Calculated properties

Task: estimate the r²SCAN with HSE06's shift result for amorphous Al65Ta29Hf6 oxide (remark: a learned potential made the glass).
Answer: computed optical band gap (Tauc) 5.08 eV and real part of the refractive index at 633 nm 1.870

Q: What does r²SCAN with HSE06's shift give for a-Ge$_{0.16}$Se$_{0.84}$ (remark: a learned potential made the glass; this method failed a lab check: Tauc gap, between like materials)?
A: The computed optical band gap (Tauc) is 1.64 eV.

Task: estimate the r²SCAN with HSE06's shift result for a-Ti$_{0.45}$Ta$_{0.3}$Zr$_{0.25}$O$_{2.15}$ (remark: a learned potential made the glass).
Answer: computed optical band gap (Tauc) 4.31 eV and real part of the refractive index at 633 nm 2.258

Q: What does r²SCAN with HSE06's shift give for amorphous Hf52Sc48 oxynitride with 50% N (remark: a learned potential made the glass)?
A: The computed optical band gap (Tauc) is 3.28 eV and the real part of the refractive index at 633 nm is 2.473.

Task: estimate the r²SCAN with HSE06's shift result for amorphous Si40Ge21Te39 (remark: a learned potential made the glass; this method failed a lab check: Tauc gap, between like materials).
Answer: computed optical band gap (Tauc) 0.743 eV

Task: estimate the r²SCAN with HSE06's shift result for amorphous silicon aluminum boron oxynitride (Al/(Si+Al+B) = 0.35, B/(Si+Al+B) = 0.2, N/(N+O) = 0.3) (remark: a learned potential made the glass).
Answer: computed optical band gap (Tauc) 5.31 eV and real part of the refractive index at 633 nm 1.708

Q: What does r²SCAN with HSE06's shift give for a-Ge$_{0.17}$As$_{0.2}$Se$_{0.63}$ (remark: a learned potential made the glass; this method failed a lab check: Tauc gap, between like materials)?
A: The computed optical band gap (Tauc) is 1.64 eV.

Task: estimate the r²SCAN with HSE06's shift result for a-Zn$_{0.63}$W$_{0.2}$Si$_{0.17}$O$_{1.57}$ (remark: a learned potential made the glass).
Answer: computed optical band gap (Tauc) 4.12 eV and real part of the refractive index at 633 nm 1.871